First-principles data

Compound; Symmetry; System; Theory; Result
ordered ZnSe0.5Te0.5; No. 160; -; PBE; electron effective mass 0.08 m0
AlBN2; No. 156; ε_biax = -3.6% in the (0001) plane; GW (G0W0 from PBE); calculated electronic band gap 4.99 eV
Ba2ZrSnO6; No. 123; -0.5% axial strain in the [100] direction; r2SCAN; "strain energy 0.362 meV/atom; tension-positive uniaxial stress -1.358 GPa"
PbFeO2; No. 123; -; r2SCAN; net spin moment 0.97 Bohr magnetons per atom